We ran r2SCAN+D3(BJ) on Na2YScSe2S2 [P2/m] (remark: doubtful: it includes the strain energy of another functional's geometry) and found that its energy of mixing ΔE_mix (reference states: Na2YScSe4 and Na2YScS4, both in space group P2/m) is 4.665 meV/atom.

We ran WC on ScYNa2Se3S [Pm] (remark: doubtful: it includes the strain energy of another functional's geometry) and found that its energy of mixing ΔE_mix (reference states: Na2YScSe4 and Na2YScS4, both in space group P2/m) is 1.823 meV/atom.